First-principles data

According to rev-vdW-DF2, CH3CHOH adsorbed on Rh(111) precovered with 1.9 acac per nm² (1.57 nm² cell, acac: acetylacetonate) (remark: this method missed its lab check on clean surfaces) has an E<sub>form</sub> (ref. CH<sub>4</sub>(g), H<sub>2</sub>O(g), H<sub>2</sub>(g)) of 1.39 eV.
At the RPBE//rev-vdW-DF2 level, HCO adsorbed at Ru(0001) with 1.9 nm⁻² of pre-adsorbed chd (1.59 nm² cell, chd: 1,3-cyclohexadiene) (remark: the same calculation in rev-vdW-DF2 missed its lab check on clean surfaces; an adsorbed state may be short-lived) shows an E<sub>form</sub> (ref. CH<sub>4</sub>(g), H<sub>2</sub>O(g), H<sub>2</sub>(g)) of 1.90 eV.